Cu (No. 225), Ge_Cu-O_i pair, pair at 1.82 Å in a cell of 108 lattice sites, no bridging host atoms, 3 Cu in the first shell of O by r2SCAN -> minimum O-Cu distance 1.89 Å
α-Al2O3 (R-3c), Ge on Al's site next to Zn on Al's site, in its lowest form at each charge by r2SCAN (remark: the supercell may bias an open shell's anisotropy; not checked against measurements) -> minimum eigenvalue of the elastic dipole tensor P(q = +1), electron chemical potential at the VBM (positive for a defect that expands the host) 5.2 eV, median eigenvalue of Pij for q = +1 and EF = Ev (positive = lattice expansion) 8.3 eV, maximum principal elastic dipole, charge +1, EF − E_VBM = 0 (positive for expansion) 14.6 eV
ZnO, Cu dopant on a Zn site adjacent to a N dopant on an O site (CuZn–NO), charge +3, spin 1/2, about Cs symmetry, nucleus: N with 1 O at 1.25 Å and 1 Cu at 1.88 Å, part of the defect and with the most spin by DD-PBE0 on HSE06 geometries (remark: may be spin-contaminated) -> isotropic hyperfine parameter A_iso of ¹⁴N 15.3 MHz, ¹⁴N dipolar HFCC A_dip (A∥ = A_iso + 2A_dip) -31.4 MHz, ¹⁴N quadrupole coupling constant e²qQ/h -2.71 MHz, atomic spin population (Voronoi partitioning) 1.041 electrons
C-substituted anatase TiO2 (1 C on Ti sites per 16 formula units), stress-free, space group P1, the ideal anatase cell's axes a ≤ b by LDA (remark: not checked against measurements; includes local shifts around the defects) -> average a-axis polar displacement of titanium atoms 0.008 Å, b component of the average Ti polar displacement 0.010 Å, mean polar off-centring of titanium along the c axis 0.014 Å